First-principles data

Q: What does r2SCAN meta-GGA give for a (0001)-oriented surface of trigonal CaBe2P2 in P-3m1?
A: The γ_surf is 0.68 J m⁻².

Q: What does r2SCAN+rVV10 give for a (110)-oriented surface of cubic KVH3 in Pm-3m?
A: The γ_surf is 1.01 J m⁻².